Computed values

Task: estimate the PET-OMat-S (machine-learned potential) result for zirconium titanium nitride (ZrTi2N3) (Immm) (biaxial ε∥ = +0.5%, (010) plane).
Answer: E_strained − E_unstrained 0.834 meV atom⁻¹ and mean in-plane normal stress in the tension-positive convention 2.460 GPa

Task: estimate the PET-OMAD-S+D3(BJ) (machine-learned potential) result for Sb4SSe2Te3 (Cm) (+1% biaxial strain in the (001) plane).
Answer: E_strained − E_unstrained 0.911 meV atom⁻¹ and mean in-plane normal stress in the tension-positive convention 0.518 GPa

Task: estimate the PBEsol result for rutile GeO2 (P42/mnm) (uniaxial strain ε = -1.2% along [001]).
Answer: E_strained − E_unstrained 1.881 meV atom⁻¹ and σ (uniaxial, tension positive) -5.182 GPa

Q: What does PBE+D3(BJ) give for PtSSe (C2/m) (+4.5% biaxial strain in the (010) plane)?
A: The E_strained − E_unstrained is 28.05 meV atom⁻¹ and the mean in-plane normal stress in the tension-positive convention is 4.915 GPa.

Task: estimate the PET-OMAD-S (machine-learned potential) result for cadmium zinc sulfide (CdZn3S4) (P3m1) (biaxial ε∥ = -1%, (0001) plane).
Answer: E_strained − E_unstrained 1.724 meV atom⁻¹ and mean in-plane normal stress in the tension-positive convention -1.358 GPa

Q: What does PET-MAD-S 1.6 (machine-learned potential) give for Si2CN4 (Aea2) (biaxial ε∥ = -1.2%, (001) plane)?
A: The E_strained − E_unstrained is 4.404 meV atom⁻¹ and the mean in-plane normal stress in the tension-positive convention is -4.241 GPa.

Q: What does PBE give for baddeleyite-type TiO2 (P21/c) (biaxial ε∥ = -1.6%, (001) plane)?
A: The E_strained − E_unstrained is 6.184 meV atom⁻¹ and the mean in-plane normal stress in the tension-positive convention is -6.379 GPa.

Q: What does PBEsol give for InGa2N2Sb (Imm2) (+1% biaxial strain in the (001) plane) (remark: doubtful)?
A: The E_strained − E_unstrained is 1.436 meV atom⁻¹.

Task: estimate the PBE result for TaZn2 intermetallic (P63/mmc) (biaxially strained by +2% in the (0001) plane, cell otherwise fixed).
Answer: E_strained − E_unstrained 11.83 meV atom⁻¹ and mean in-plane normal stress in the tension-positive convention 6.317 GPa

Q: What does PET-MAD-S 1.6 (machine-learned potential) give for MgZnO2 (P3m1) (+2% biaxial strain in the (0001) plane)?
A: The E_strained − E_unstrained is 5.590 meV atom⁻¹ and the mean in-plane normal stress in the tension-positive convention is 3.563 GPa.

Task: estimate the Stillinger-Weber (force field) result for Hg2STe (P-4m2) (biaxial ε∥ = +1%, (001) plane).
Answer: E_strained − E_unstrained 0.905 meV atom⁻¹ and mean in-plane normal stress in the tension-positive convention 0.505 GPa

Q: What does Stillinger-Weber (force field) give for cadmium zinc telluride (CdZn3Te4) (P3m1) (uniaxial strain ε = +1.5% along [0001])?
A: The E_strained − E_unstrained is 1.229 meV atom⁻¹ and the σ (uniaxial, tension positive) is 0.898 GPa.

Q: What does LDA give for EuGe2-type CaSi2 (P-3m1) (-1.5% biaxial strain in the (11-20) plane) (remark: doubtful)?
A: The E_strained − E_unstrained is 3.930 meV atom⁻¹.

Task: estimate the CHGNet 0.3.0+D3(BJ) (machine-learned potential) result for Ruddlesden-Popper Ba2SnO4 (I4/mmm) (biaxial ε∥ = -2.4%, (001) plane).
Answer: E_strained − E_unstrained 9.959 meV atom⁻¹ and mean in-plane normal stress in the tension-positive convention -4.623 GPa

Task: estimate the rigid-ion Morse (force field) result for magnesium zinc oxide (Mg2ZnO3) (P-3m1) (biaxial ε∥ = +0.5%, (11-20) plane).
Answer: E_strained − E_unstrained 0.511 meV atom⁻¹ and mean in-plane normal stress in the tension-positive convention 1.735 GPa

Q: What does revPBE give for altaite (PbTe) (uniaxial strain ε = -1% along [001])?
A: The E_strained − E_unstrained is 1.109 meV atom⁻¹ and the σ (uniaxial, tension positive) is -1.007 GPa.

Q: What does PBE give for lead tin selenide (PbSn4Se5) (I4/mmm) (biaxial ε∥ = +1.2%, (001) plane)?
A: The E_strained − E_unstrained is 3.171 meV atom⁻¹ and the mean in-plane normal stress in the tension-positive convention is 1.425 GPa.

Q: What does PBE give for monoclinic ZrO2 (biaxially strained by +3% in the (001) plane, cell otherwise fixed)?
A: The E_strained − E_unstrained is 28.37 meV atom⁻¹ and the mean in-plane normal stress in the tension-positive convention is 11.79 GPa.

Task: estimate the PET-MAD-S 1.6 (machine-learned potential) result for hafnium iridium nickel silicide (HfIr2NiSi4) (Pm) (biaxial ε∥ = +0.8%, (010) plane).
Answer: E_strained − E_unstrained 1.311 meV atom⁻¹ and mean in-plane normal stress in the tension-positive convention 1.813 GPa

Q: What does Stillinger-Weber (force field) give for Cd2Zn6SeS5Te2 (Cmm2) (biaxial ε∥ = +1%, (001) plane)?
A: The E_strained − E_unstrained is 1.799 meV atom⁻¹ and the mean in-plane normal stress in the tension-positive convention is 1.208 GPa.

Q: What does r2SCAN+SOC give for rutile SnO2 (P42/mnm) (-2% biaxial strain in the (110) plane)?
A: The E_strained − E_unstrained is 17.65 meV atom⁻¹ and the mean in-plane normal stress in the tension-positive convention is -12.21 GPa.

Q: What does r2SCAN+rVV10 give for Sb2Se2Te (R-3m) (biaxially strained by +2% in the (0001) plane, cell otherwise fixed)?
A: The E_strained − E_unstrained is 7.468 meV atom⁻¹ and the mean in-plane normal stress in the tension-positive convention is 2.025 GPa.

Task: estimate the vdW-DF-C09 result for CsBa2AsCl2 (P-6m2) (uniaxial strain ε = +2.25% along [11-20]).
Answer: E_strained − E_unstrained 1.448 meV atom⁻¹ and σ (uniaxial, tension positive) 0.565 GPa

Task: estimate the PET-OMat-S (machine-learned potential) result for PdZnAl4 intermetallic (I422) (biaxial ε∥ = +1.2%, (100) plane).
Answer: E_strained − E_unstrained 1.704 meV atom⁻¹ and mean in-plane normal stress in the tension-positive convention 1.340 GPa